First-principles data

Compound; Space group; Case; Theory; Remark; Result
4H-SiC; -; Re incorporated on the Si sublattice (Re_Si), 4H host, defect of charge -1 at the Si site having 4 C atoms between 1.89 and 1.90 Å away; DFT (r2SCAN); "such values missed their lab check; the frozen core may make Si's shifts 10 to 20% too large"; "initial-state Si 2p core-level shift ΔEB with respect to the perfect crystal for the atom at 3.0 Å from the defect centre -0.48 eV; initial-state Si 2p BE shift vs. the perfect crystal (avg. of 8 atoms, 3.1 Å from defect center) -0.49 eV; initial-state Si 2p BE shift vs. the perfect crystal (avg. of 2 atoms, 3.2 Å from defect center) -0.46 eV"
diamond-cubic Ge; Fd-3m; interstitial Li, at the measured lattice, charge +1, Td symmetry, local vibrational mode: the only one, 3-fold degenerate; DFT (r2SCAN); -; "vibrational frequency in the harmonic approximation 374 cm⁻¹; harmonic frequency calculated in the 64-atom host supercell with one k-point 381 cm⁻¹; vibrational frequency in the harmonic approximation with lithium-6 rather than lithium-7 in the defect centre 399 cm⁻¹"
amorphous 3:2:1 indium-gallium-zinc oxide; -; "O atom (of a hydroxyl; neighbours Ga at 1.95 Å (which has 4 O), In at 2.20 Å (5 O), In at 2.35 Å (6 O); H at 0.990 Å; 0.99 Å from the defect) at interstitial H (charge +1; as a hydroxyl; nearest metals Ga at 2.4 Å, In at 2.5 Å, In at 2.8 Å, In at 2.9 Å and In at 3.0 Å)"; LAK on r2SCAN geometries; "such values missed their lab check; a learned potential made the glass; the sign means little, as η is near 1"; "NQCC C_Q for ¹⁷O -5.01 MHz; asymmetry parameter η of the electric field gradient tensor 0.76"
Br-adsorbed InP(110) (θ = 16.3 Br/nm², initially adsorbate-free surface); -; removal of one surface atom as InBr2(g), lateral cell area of 1.47 nm²; RPBE//r2SCAN+rVV10; "not checked against measurements; a lower structure may exist; a rebuilt layer, which a real surface needn't reach; an upper bound"; minimum removal energy over the sites sampled, any ligands coming from the surface 1.00 eV